## ZrZn3 in P6_3/mmc
r²SCAN+SOC results
ΔE_f: -0.32 eV per atom

## MgSeO4 in I-4
MACE-MPA-0 (machine-learned potential) results
C44: 6.66 GPa
polycrystalline Poisson's ratio ν (Hill average): 0.262
longitudinal acoustic velocity (polycrystalline average): 3.246 km/s
polycrystalline shear wave velocity: 1.843 km/s
θ_D from the mean sound velocity: 226.2 K

## anatase HfO2 (1 1 0) surface in I4_1/amd, 7.0 Å thick film
HSE06@PBE results
electron affinity: 2.05 eV
measured: HfO2 (phase not stated): electron affinity 2.5 eV

## In5As2Sb3 (11-20) surface in R-3m, 8.2 Å thick film
PBEsol results
vacuum work function: 4.56 eV

## MoRh8 in I4/mmm
r2SCAN results
density: 12.23 g/cm³
average nearest-neighbor distance ⟨d_NN⟩: 2.659 Å
lattice constant a: 8.094 Å
unit-cell edge length c: 3.812 Å
average distance from Rh to its 12 nearest neighbors: 2.700 Å

## Hf3TiS4Se4 in Pm, two-dimensional crystal, 1L
LDA results
remark: doubtful: the gap is so narrow that the bands may be inverted
electron effective mass m*: 0.44 m_e

## Sn4GeSi3 in Amm2, P_Ge, 1 out of 4
r2SCAN results
lattice constant a: 4.301 Å
b-axis length: 8.481 Å
unit-cell edge length c: 12.03 Å
average distance from the dopant site to its 4 nearest neighbors: 2.603 Å
per-atom volume change ΔV/V_0: -0.184 %

## In5Ga2As2Sb5 in R3m
HSE06 results
electronic density of states near the Fermi level (within about 0.4 eV): 0.047 states/eV per atom

## ScPS4, Ti_Sc in a sheet, 1 out of 6
HSE06 results
electron affinity: 4.17 eV

## W4Se3Te5 in P3m1, I_Te (site 3 of 5), 1 out of 15
optB88-vdW results
remark: doubtful: it includes the strain energy of another functional's geometry
substitution energy: 0.96 eV

## Pt4S5Te3 in Pm, neutral S_i, relative to the pure elements, supercell of 24 atoms
rev-vdW-DF2 results
remark: doubtful: it includes the strain energy of another functional's geometry
defect formation energy: 1.20 eV

## LaAu4AgGa2 in R-3m
HSE06 results
remark: doubtful: it includes the strain energy of another functional's geometry
ΔE_f: -0.40 eV per atom

## Rb2FeF5 in P4/mmm
r2SCAN results
remark: not the ground state
maximum site-projected spin moment: 4.262 μB
measured: Rb2FeF5 (Pnma): ordered moment 3.4 μB (for Fe, extrapolated to low temperature, non-collinear, neutron diffraction)

## L12 CrPt3 in Pm-3m, (111) surface, 4.5 Å film
HSE06 results
remark: doubtful
magnetization M: 0.86 μ_B/atom

## Mn4PdNi5 in Pmmm
r2SCAN results
remark: doubtful: it relaxed to a cell whose proportions differ from the given one's by over 8%
ΔE_f: -0.24 eV per atom

## SrAl2Te4 in Cccm, neutral V_Te (site 2 of 2), supercell size: 28 atoms
r2SCAN results
computed largest eigenvalue gap in the neighborhood of the Fermi level: 1.337 eV
computed energy separation between the highest filled and lowest empty states: 1.337 eV

## Ti2PdAl8 in P4/mmm, Mg_Ti, 1 out of 8
r²SCAN+SOC results
electronic density of states near the Fermi level (within about 0.4 eV): 0.427 states/eV per atom

## La2Mn3RhP4 in P-4m2
optB88-vdW results
electronic density of states near the Fermi level (within about 0.4 eV): 0.815 states/eV per atom

## In7PAs4Sb2 in R3m, neutral V_In (site 3 of 7), supercell size: 42 atoms
r2SCAN results
avg. 1NN radial relaxation around the defect (+ outward, − inward): -0.471 Å
maximum host-atom displacement: 0.539 Å

## Mg2ZnSi, slab cut parallel to the (010) plane, ≈8-Å-thick layer, indices in the ordered crystal's lattice basis
AM05 results
vacuum work function: 3.68 eV

## Mn2TiS4 (1 1 0) surface in C2/m, 9.4 Å thick film
HSE06 results
remark: doubtful
vacuum work function: 5.22 eV

## Pd3NiCu2 in P4/mmm, neutral V_Pd (next to 8 Cu), supercell size: 24 atoms
PBEsol results
electronic density of states near the Fermi level (within about 0.4 eV): 1.006 states/eV per atom
spin polarisation in the vicinity of the Fermi level: -40.32 %
net spin magnetization integrated over the cell: 5.253 μB
maximum site-projected spin moment: 0.884 μB

## Hg2SiS4 in I-4, Bi_Hg (site 2 of 2), 1 out of 10
PBEsol results
substitution energy: 1.38 eV

## ScNiSn in P-62m, neutral V_Ni (next to 3 Sc and 6 Sn), supercell size: 27 atoms
r2SCAN results
avg. 1NN radial relaxation around the defect (+ outward, − inward): -0.007 Å
maximum host-atom displacement: 0.100 Å